Computed values

We ran r²SCAN+rVV10 on Al-doped m-HfO₂ (P21/c, 6.25% cation substitution, charge-compensating vacancies at 1.56% of O sites, dopants sequentially filling neighboring cation planes normal to the polar-phase b axis) (stress-free, Hf30Al2O63 cell) (remark: not checked against measurements) and found that its pseudocubic lattice parameter, shortest axis is 5.084 Å, its bpc (apc ≤ bpc ≤ cpc) is 5.144 Å and its long-axis lattice parameter of the pseudocubic cell is 5.283 Å.